Simulation summary

Compound & Case & Method & Remark & Effective CN in cation plane 13, counted from the surface of higher vacuum energy & Effective CN in cation plane 14, counted from the surface of higher vacuum energy & Effective CN in cation plane 15, counted from the surface of higher vacuum energy & Effective CN in cation plane 16, counted from the surface of higher vacuum energy \\
\hline
free-standing Hf₀.₅Zr₀.₅O₂ slab (parent phase: monoclinic P21/c, orientation: (110), cation layers: 16) & clean surfaces, Hf and Zr occupying alternate lattice planes & r2SCAN+rVV10 & not checked against measurements & 6.7 & 6.7 & 6.5 & 5.3 \\